First-principles data

| crystal | space group | functional | remark | result |
|---|---|---|---|---|
| HfPbSb2S2 | P4mm | r²SCAN | doubtful | D(E) averaged from about 0.2 eV below to about 0.2 eV above EF 0.017 states/eV per atom |
| AlGaP2 | P-4m2 | PBE | - | density 3.156 g cm⁻³; average nearest-neighbor distance ⟨dNN⟩ 2.382 Å; a-axis lattice constant 3.896 Å; c-axis lattice parameter 5.499 Å; ⟨dNN⟩ (P site, 4-fold coordination) 2.384 Å |